First-principles data

Calculations on the reaction 2 Ru(chd)(CO)3(g) + 6 SiH3Cl(g) → Ru2Si3(s) + 2 chd(g) + 3 SiCl2(g) + 6 CO(g) + 9 H2(g) (chd: 1,3-cyclohexadiene) with ωB97M-V with measured sublimation enthalpies and rev-vdW-DF2's formation energy of the solid (remark: this method missed its lab check) yield a change in enthalpy on reaction, ΔH, at 298 K of 3.21 eV. With HSE06, we obtain for V_O with NH added, near the amorphous Al2O3/amorphous InGaZnO4 interface (5.1 Å deep in a-Al2O3, measured from interface 1) (remark: one site in one model; shallow levels aren't counted) a thermodynamically stable charge state with EF at the valence band maximum of amorphous InGaZnO4 of 2 e and a thermodynamically stable charge state for EF at the a-InGaZnO4 CBM of 0.00 e.